First-principles data

rev-vdW-DF2 gives an ordered monolayer of the silanetriol C11H26O3Si (O-H* + R-Si(OH)3 → O-Si(OH)2R* + H2O, R = undecyl) on hydroxylated α-Al2O3(0001), with 15.3 bridging OH per nm² (3.41 molecules per nm², 2 per cell) (remark: this kind of calculation missed its lab check; such tilts were far too large; the silanes aren't cross-linked) a mean chain tilt from the substrate normal of 49 °.
rev-vdW-DF2 predicts that an ordered monolayer of the carboxylic acid C11H5F17O2 (R-COOH → RCOO* + H*, R = 1H,1H,2H,2H-perfluorodecyl, H* on a surface anion) on bare monoclinic HfO2(-111) (3.44 molecules per nm², 3 per cell) (remark: this kind of calculation missed its lab check; such tilts were far too large) has a mean chain tilt from the substrate normal of 35 °.